First-principles data

DFT (r2SCAN) gives Zr on Cd's site in zinc-blende CdTe (F-43m) (charge +2, atom: Te with 1 Zr at 2.78 Å and 3 Cd at 2.98 Å, 2.8 Å from the defect) a Te Bader charge q (ground state) of -0.77 e and a change in Te Bader charge relative to the perfect crystal of -0.17 e.